r2SCAN meta-GGA predicts that monoclinic KNaS<sub>2</sub>O<sub>5</sub> (space group P2<sub>1</sub>/m) has an elastic-constant Debye temperature T<sub>D</sub> of 180.6 K.
DFT (PBEsol) predicts that monoclinic calcium strontium tungsten oxide (Ca<sub>2</sub>SrWO<sub>6</sub>) (space group C2/m) has an elastic-constant Debye temperature T<sub>D</sub> of 394.1 K.
DFT (PBEsol) gives tetragonal intermetallic MgMoRu<sub>2</sub> (space group P4/mmm) an elastic-constant Debye temperature T<sub>D</sub> of 430.9 K.
DFT (PBEsol) gives tetragonal CuScGeS<sub>4</sub> (space group I-4) an elastic-constant Debye temperature T<sub>D</sub> of 212.5 K.
DFT (PBEsol) gives orthorhombic lithium cobalt oxide (Li<sub>3</sub>CoO<sub>4</sub>) (space group Cmmm) (remark: not the ground state) an elastic-constant Debye temperature T<sub>D</sub> of 702.3 K.
DFT-LDA predicts that tetragonal BeCu<sub>2</sub>GeS<sub>4</sub> (space group I-42m) has an elastic-constant Debye temperature T<sub>D</sub> of 421.0 K.
PET-OMat-S (machine-learned potential) gives monoclinic La<sub>2</sub>ZnHgHf<sub>2</sub>As<sub>6</sub> (space group Pm) an elastic-constant Debye temperature T<sub>D</sub> of 248.1 K.
DFT (PBEsol) gives orthorhombic hafnium tantalum niobium germanide (Hf<sub>2</sub>TaNbGe<sub>2</sub>) (space group Immm) an elastic-constant Debye temperature T<sub>D</sub> of 300.2 K.
r2SCAN meta-GGA gives chalcopyrite BeGeN<sub>2</sub> an elastic-constant Debye temperature T<sub>D</sub> of 874.2 K.
DFT (PBEsol) predicts that orthorhombic tantalum niobium vanadium nitride (TaNbV<sub>2</sub>N<sub>4</sub>) (space group Pmm2) has an elastic-constant Debye temperature T<sub>D</sub> of 790.6 K.
HSE06 hybrid DFT predicts that rhombohedral lead lanthanum tin oxide (PbLa<sub>2</sub>SnO<sub>6</sub>) (space group R3) has an elastic-constant Debye temperature T<sub>D</sub> of 299.6 K.
DFT (PBEsol) gives RuAl7 (space group Cmmm) an elastic-constant Debye temperature T<sub>D</sub> of 429.7 K.
DFT (PBEsol) predicts that cubic intermetallic TiAuZn<sub>2</sub> (space group Fm-3m) has an elastic-constant Debye temperature T<sub>D</sub> of 280.7 K.
DFT-LDA gives cubic cesium silver bromide (Cs<sub>3</sub>AgBr<sub>4</sub>) (space group Pm-3m) an elastic-constant Debye temperature T<sub>D</sub> of 124.0 K.
DFT (PBEsol) gives rhombohedral zinc vanadium nitride (ZnVN<sub>2</sub>) (space group R-3m) an elastic-constant Debye temperature T<sub>D</sub> of 575.4 K.
PET-OMAD-S+D3(BJ) (machine-learned potential) predicts that orthorhombic indium gallium aluminum nitride (In<sub>2</sub>Ga<sub>4</sub>AlN<sub>7</sub>) (space group Imm2) has an elastic-constant Debye temperature T<sub>D</sub> of 518.6 K.